First-principles data

Task: estimate the DFT-HSE06 result for the Si_Al–H_i pair in alpha-Al2O3 (minimum-energy configuration at every charge state) (remark: the supercell may bias an open shell's anisotropy; not checked against measurements).
Answer: strain derivative of the defect formation energy, dE_f/dε, for biaxial tension in the (001) plane, q = -1, EF at the VBM -360 meV/% and formation energy change per unit tensile strain under [100] uniaxial stress, q = -1, EF at the valence band maximum -126 meV/%

Q: What does DD-r2SCAN give for the N_O–F_i pair in InGaZnO4 in P2/m (ordered cation sublattice, most stable configuration taken separately for each charge state) (remark: the pair may not be bound; the supercell may bias an open shell's anisotropy; not checked against measurements)?
A: The strain derivative of the defect formation energy, dE_f/dε, for biaxial tension in the (001) plane, q = -1, EF at the VBM is -198 meV/% and the formation energy change per unit tensile strain under [100] uniaxial stress, q = -1, EF at the valence band maximum is -34 meV/%.